We ran r²SCAN on rhombohedral CaTlInPbBr6 in R3 and found that its formation energy is -1.46 eV/atom. We ran GGA-PBEsol on a neutral missing Pd atom (site 3 of 4) in tetragonal MgTi2Pd9 in P4/mmm (48-atom simulation cell) and found that its density of states within about 0.4 eV of the Fermi level is 0.590 states/eV per atom. We ran HSE on Br on the Te site in monoclinic CdHg2Se2Te in Cm (1 of 6 replaced) and found that its calculated widest gap near the Fermi level is 0.364 eV and its calculated gap between filled and empty levels is 0.000 eV. When ScMnPt2 in P4/mmm is calculated with r²SCAN, the lattice constant a is 4.118 Å and the lattice constant c is 3.743 Å. When a neutral Pt-on-Ge antisite in Pt5PdGe2Si in Cm (27-atom cell) is calculated with r²SCAN, the density of states within about 0.4 eV of the Fermi level is 0.382 states/eV per atom. When a neutral missing As atom (site 3 of 4) in monoclinic In2Ga3PAs4 in Cm (30-atom simulation cell) is calculated with r2SCAN+rVV10, the calculated widest gap near the Fermi level is 0.685 eV and the calculated gap between filled and empty levels is 0.000 eV. We ran MACE-MPA-0 (machine-learned potential) on orthorhombic Ca6IrAg5 in Cmmm (remark: without LO-TO splitting) and found that its highest zone-center phonon frequency is 188 cm-1. We ran PBEsol+DMFT on monoclinic CaIrNi in C2/m and found that its largest lasting moment of a d shell in the paramagnet is 0.148 μB and its largest instantaneous moment of a d shell is 0.993 μB. We ran HSE on Co on the Ge site in hexagonal Mn3Ge in P63/mmc (1 of 6 replaced) and found that its density of states within about 0.4 eV of the Fermi level is 0.415 states/eV per atom, its spin polarisation near the Fermi level is -33.12 % and its largest spin moment on one atom is 3.859 μB. When the (100) surface of RuWO5 in Pmma (5.8 Å film) is calculated with HSE (remark: doubtful: it includes the strain energy of another functional's geometry), the surface energy is 1.11 J/m2. We ran r²SCAN on the tetragonal Al (110) surface in I4/mmm (22.0 Å thick film) and found that its work function is 4.39 eV. In the lab, Al (fcc, Fm-3m) shows a work function of 4.28 eV ((110) face). When orthorhombic Sc6Zn5Si in Cmmm is calculated with GGA-PBEsol, the density of states within about 0.4 eV of the Fermi level is 0.726 states/eV per atom.